HSE06 on r2SCAN geometries run on low-density non-crystalline InGaZnO4 (mass density 5.53 g/cm³), O atom (bonded to 1 In, 1 Ga and 1 Zn; 2.13 Å from the defect) at interstitial H (charge +1; as a hydroxyl; nearest metals Ga at 2.4 Å, Ga at 2.6 Å, Zn at 2.6 Å, Zn at 2.9 Å and Ga at 3.0 Å) (remark: such values missed their lab check; a learned potential made the glass; the sign means little, as η is near 1) finished: quadrupole coupling C_Q of ¹⁷O = 2.12 MHz